First-principles data

LDA on r²SCAN+rVV10 geometries run on Zr(0001)/w-Al0.67Sc0.33N(0001)/Zr(0001) junction in short circuit, single-domain film of 8 cation layers, zigzag-chain ordering of the minority cation, hcp Zr coherently strained to the film (remark: not checked against measurements; an interface reacted; a band edge may be pinned at the Fermi level) finished: electric field in the film perpendicular to the interfaces (positive in the polarisation direction) = 0.3 MV/cm
DFT (r2SCAN) run on Nb (Im-3m), Hf on Nb's site finished: point-defect relaxation volume from a 216-site supercell calculation = 3.8 Å^3, separation between the defect atom and its nearest Nb neighbour = 2.93 Å, Bader charge of the Hf defect atom = 0.73 e
DD-r²SCAN run on alpha-Al2O3, point defect V_Al, spin magnetic moments of 3 and 2 μB in charge states 0 and -1, respectively (remark: the spin is unsure; such values missed their lab check) finished: Franck–Condon relaxation energy in charge state 0 after a vertical transition from charge state -1 = 1.57 eV, Huang–Rhys factor in charge state 0, starting from the geometry of charge state -1 = 22, effective vibrational energy ħΩ of the charge 0 state along the 0/-1 configuration coordinate = 64 meV, Franck–Condon relaxation energy in charge state -1 after a vertical transition from charge state 0 = 1.52 eV, Huang–Rhys factor in charge state -1, starting from the geometry of charge state 0 = 21, effective vibrational energy ħΩ of the charge -1 state along the 0/-1 configuration coordinate = 66 meV
rev-vdW-DF2//r²SCAN+rVV10 run on a-SiO2 slab with 4.1 surface OH per nm², reaction [C2H3O2]* + Hf(MeCp)2Me(OMe) → Me* + [C2H3O2]Hf(MeCp)2(OMe) (Hf(MeCp)2Me(OMe) = methoxo(methyl)bis(methylcyclopentadienyl)hafnium) at a full inhibitor layer of acetic acid (bound by AcOH + OH* → C2H3O2* + H2O; 3.4 per nm²), less one molecule per cell,, 1.45 nm² supercell (remark: not checked against measurements; an unconfirmed saddle; one patch of a glass that a learned potential made; the slab has a lower form) finished: transition-state energy referenced to the reactants at infinite separation = 1.15 eV, Ea from the adsorbed state = 2.12 eV
PBE0-D3(BJ)/SMD//B3LYP-D4 with 12 explicit outer waters run on deprotonation of aqueous [Cr(NH3)2(H2O)4]³⁺ to give [Cr(NH3)2(OH)(H2O)3]²⁺ and H⁺ (remark: the same calculation in ωB97M-V/SMD missed its lab check; the method's mean absolute error on like measurements is 2.2 log units) finished: acid dissociation constant (pKa) at 25 °C = 2.6
r²SCAN+rVV10//rev-vdW-DF2 run on reaction H2* → 2 H* on Si-terminated tetragonal MoSi2(112) precovered with 16.9 F per nm², surface cell area 1.24 nm² (remark: not checked against measurements; the surface itself rearranges; may include a further rebuilding of the surface) finished: reaction energy for separately adsorbed reactants and products = -0.14 eV
binary-encounter-Bethe (BEB) theory on Hartree-Fock orbitals with an ωB97M-V threshold run on gaseous GaMe2(SiMe3), name: dimethyl(trimethylsilyl)gallium (remark: not checked against measurements) finished: ionization rate constant Kiz for Maxwellian electrons at Te = 2 eV = 6.6e-16 m³/s, ionization rate constant Kiz for Maxwellian electrons at Te = 3 eV = 4.7e-15 m³/s, ionization rate constant Kiz for Maxwellian electrons at Te = 5 eV = 2.9e-14 m³/s, ionization rate constant Kiz for Maxwellian electrons at Te = 10 eV = 1.5e-13 m³/s
r²SCAN+rVV10 run on bare TiN(100) slab, inhibitor layer of butanal (bound by butanal → C4H7O* + ½ H2), 1.78 nm² supercell, coverage of 0.6 molecules/nm² finished: average C-Ti distance in the surface bonds = 2.63 Å, average O-Ti distance in the surface bonds = 1.99 Å, average Bader partial charge of the largest surface-bound fragment of a molecule = -0.69 e, dipole moment change per cell with respect to the uninhibited surface (positive end outward = positive) = -0.22 e Å
DFT (r2SCAN) run on Mg atom inserted into amorphous SiO2, defect charge +2, EF at mid-gap, mean over cells (lowest-energy site in each) (remark: not checked against measurements; a learned potential made the glass) finished: formation energy in the Mg-rich limit (bulk Mg reference) = -0.04 eV, solution energy (atomic Mg reference) = -1.75 eV
r²SCAN+rVV10 run on Si2H6 on unpassivated NiSi(010) in Pnma notation (short axis = b), coverage 0.89 × 10¹⁴ cm⁻², molecular state (remark: not checked against measurements; the thin slab distorts; the surface is metastable, as it has a lower form; at best metastable, as a reacted form is lower in r2SCAN+rVV10) finished: adsorption energy E_ads (negative = exothermic) = -1.90 eV
ωB97X-D3(BJ) run on gaseous HfO(OH)2⁻, doublet, anion of: dihydroxooxohafnium finished: stockholder (Hirshfeld) charge on Hf = 0.26 e, Hirshfeld (stockholder) charge of the terminal O directly attached to the central Hf = -0.63 e, net Hirshfeld charge per coordinated OH group = -0.32 e, integrated spin density on the Hf atom (Hirshfeld partitioning) = 0.96, Hirshfeld spin population on the terminal O atom bonded to the central Hf = 0.00, spin population of each hydroxido ligand (Hirshfeld) = 0.02
r²SCAN+rVV10 run on gallium atom replacing selenium in a free-standing 2H-MoSe2 monolayer (remark: not checked against measurements) finished: E_f (q = 0) vs. solid Ga and solid Se = 3.19 eV